Simulation summary

| Compound | System | Functional | Remark | Result |
|---|---|---|---|---|
| (La, Sb) co-doped rutile TiO₂ with 1 La and 1 Sb on Ti sites in 16 formula units | most stable arrangement identified, P1 cell fully relaxed at 0 GPa | DD-PBE0 on r2SCAN+rVV10 geometries | not checked against measurements; the rutile cell is partly reconstructed; the rutile cell can't hold a distortion that may lower it | calculated energy band gap 3.21 eV |
| reaction Cu(Cp)* → Cu* + (Cp)* on Cu(111) | - | harmonic transition-state theory on rev-vdW-DF2 | this method missed its lab check on barriers | lg(k_fwd/s⁻¹) at 200 °C 7.4; lg(k_fwd/s⁻¹) at 300 °C 8.2; lg(k_fwd/s⁻¹) at 400 °C 8.9; log10 of the reverse rate constant in s⁻¹ at 300 °C, per site at unit coverages 9.6 |